We ran HISS + transition-state theory with r2SCAN prefactors on oxygen vacancy in 5:1:3 amorphous In-Ga-Zn oxide (In:Ga:Zn cation ratio) (sample-averaged) (remark: a learned potential made the glass; not checked against measurements) and found that its common logarithm of the defect's effective diffusion coefficient in cm² s⁻¹, 100 °C, E$_{F}$ = E$_{C}$, trapping at charge 0 included is -22.4 and its common logarithm of the defect's effective diffusion coefficient in cm² s⁻¹, 200 °C, E$_{F}$ = E$_{C}$, trapping at charge 0 included is -17.9. When oxygen vacancy in 2:1:1 amorphous In-Ga-Zn oxide (In:Ga:Zn cation ratio) (171-atom supercell, sample 4) is calculated with HSE06 + transition-state theory with r2SCAN prefactors (remark: a learned potential made the glass; not checked against measurements; corrected for the glass's own relaxation), the common logarithm of the defect's effective diffusion coefficient in cm² s⁻¹, 100 °C, E$_{F}$ = E$_{C}$, trapping at charge 0 included is -16.3, the common logarithm of the defect's effective diffusion coefficient in cm² s⁻¹, 200 °C, E$_{F}$ = E$_{C}$, trapping at charge 0 included is -13.3, the common logarithm of the defect's effective diffusion coefficient in cm² s⁻¹, 300 °C, E$_{F}$ = E$_{C}$, trapping at charge 0 included is -11.3 and the common logarithm of the defect's effective diffusion coefficient in cm² s⁻¹, 400 °C, E$_{F}$ = E$_{C}$, trapping at charge 0 included is -9.9. We ran DD-PBE0 + transition-state theory with r2SCAN prefactors on an O vacancy in amorphous InGaZnO4 (cooled at 3 K/ps) (168-atom sample no. 1) (remark: a learned potential made the glass; not checked against measurements) and found that its log10 diffusion coefficient (cm²/s) of the defect with charge +2 at T = 100 °C is -21.7. We ran HSE06 + transition-state theory with r2SCAN prefactors on interstitial H in amorphous In2O3 (in cells of 150 atoms) (150-atom supercell, sample 4) (remark: a learned potential made the glass; the activation energy is too high, to judge by measurements on In-Ga-Zn oxides) and found that its log10 diffusion coefficient (cm²/s) of the defect with charge +1 at T = 100 °C is -17.8, its log10 diffusion coefficient (cm²/s) of the defect with charge +1 at T = 200 °C is -14.2, its log10 diffusion coefficient (cm²/s) of the defect with charge +1 at T = 300 °C is -12.0 and its log10 diffusion coefficient (cm²/s) of the defect with charge +1 at T = 400 °C is -10.4. When H_i in a-In-Si-O (In:Si = 5:1) (155-atom supercell, sample 1) is calculated with HISS + transition-state theory with r2SCAN prefactors (remark: a learned potential made the glass; the activation energy is too high, to judge by measurements on In-Ga-Zn oxides), the log10 diffusion coefficient (cm²/s) of the defect with charge +1 at T = 100 °C is -17.8, the log10 diffusion coefficient (cm²/s) of the defect with charge +1 at T = 200 °C is -14.2, the log10 diffusion coefficient (cm²/s) of the defect with charge +1 at T = 300 °C is -11.9 and the log10 diffusion coefficient (cm²/s) of the defect with charge +1 at T = 400 °C is -10.3. When H_i in a-In-Sn-O (In:Sn = 5:1) (sample-averaged) is calculated with HSE06 + transition-state theory with r2SCAN prefactors (remark: a learned potential made the glass; the activation energy is too high, to judge by measurements on In-Ga-Zn oxides), the common logarithm of the defect's effective diffusion coefficient in cm² s⁻¹, 100 °C, E$_{F}$ = E$_{C}$, trapping at charge -1 included is -19.3, the common logarithm of the defect's effective diffusion coefficient in cm² s⁻¹, 200 °C, E$_{F}$ = E$_{C}$, trapping at charge -1 included is -15.6, the common logarithm of the defect's effective diffusion coefficient in cm² s⁻¹, 300 °C, E$_{F}$ = E$_{C}$, trapping at charge -1 included is -13.1 and the common logarithm of the defect's effective diffusion coefficient in cm² s⁻¹, 400 °C, E$_{F}$ = E$_{C}$, trapping at charge -1 included is -11.4. We ran r2SCAN + transition-state theory on missing oxygen atom in amorphous In-Zn oxide with an In-to-Zn atomic ratio of 1:3 (sample-averaged) (remark: a learned potential made the glass; not checked against measurements) and found that its common logarithm of the defect's effective diffusion coefficient in cm² s⁻¹, 100 °C, E$_{F}$ = E$_{C}$, trapping at charge 0 included is -18.9, its common logarithm of the defect's effective diffusion coefficient in cm² s⁻¹, 200 °C, E$_{F}$ = E$_{C}$, trapping at charge 0 included is -15.1, its common logarithm of the defect's effective diffusion coefficient in cm² s⁻¹, 300 °C, E$_{F}$ = E$_{C}$, trapping at charge 0 included is -12.7 and its common logarithm of the defect's effective diffusion coefficient in cm² s⁻¹, 400 °C, E$_{F}$ = E$_{C}$, trapping at charge 0 included is -11.1. We ran HSE06 (relaxed in HSE06) + transition-state theory with r2SCAN prefactors on interstitial H in amorphous In-Ga-Zn oxide (In:Ga:Zn = 3:2:1) (174-atom sample no. 1) (remark: a learned potential made the glass; the activation energy is too high, to judge by measurements) and found that its log10 diffusion coefficient (cm²/s) of the defect with charge +1 at T = 100 °C is -16.6, its log10 diffusion coefficient (cm²/s) of the defect with charge +1 at T = 200 °C is -13.4, its log10 diffusion coefficient (cm²/s) of the defect with charge +1 at T = 300 °C is -11.4 and its log10 diffusion coefficient (cm²/s) of the defect with charge +1 at T = 400 °C is -9.9. We ran HSE06 + transition-state theory with r2SCAN prefactors on interstitial H in amorphous In-Si-Zn oxide (In:Si:Zn = 3:1:2) (145-atom sample no. 5) (remark: a learned potential made the glass; the activation energy is too high, to judge by measurements on In-Ga-Zn oxides) and found that its common logarithm of the defect's effective diffusion coefficient in cm² s⁻¹, 100 °C, E$_{F}$ = E$_{C}$, trapping at charge -1 included is -17.2, its common logarithm of the defect's effective diffusion coefficient in cm² s⁻¹, 200 °C, E$_{F}$ = E$_{C}$, trapping at charge -1 included is -13.9, its common logarithm of the defect's effective diffusion coefficient in cm² s⁻¹, 300 °C, E$_{F}$ = E$_{C}$, trapping at charge -1 included is -11.7 and its common logarithm of the defect's effective diffusion coefficient in cm² s⁻¹, 400 °C, E$_{F}$ = E$_{C}$, trapping at charge -1 included is -10.2. When H_i in a-In-W-O (In:W = 5:1) (165-atom supercell, sample 2) is calculated with HSE06 (relaxed in HSE06) + transition-state theory with r2SCAN prefactors (remark: a learned potential made the glass; the activation energy is too high, to judge by measurements on In-Ga-Zn oxides), the log10 diffusion coefficient (cm²/s) of the defect with charge +1 at T = 100 °C is -23.4, the log10 diffusion coefficient (cm²/s) of the defect with charge +1 at T = 200 °C is -18.6, the log10 diffusion coefficient (cm²/s) of the defect with charge +1 at T = 300 °C is -15.5 and the log10 diffusion coefficient (cm²/s) of the defect with charge +1 at T = 400 °C is -13.3.